formula  space group  theory  optical refractive index  birefringence Δn
Cs2CaHfO4  P21/m  r²SCAN, of the electrons alone, at long wavelengths  1.753  0.037
InSbSe2  R3m  r²SCAN, of the electrons alone, at long wavelengths  4.434  0.263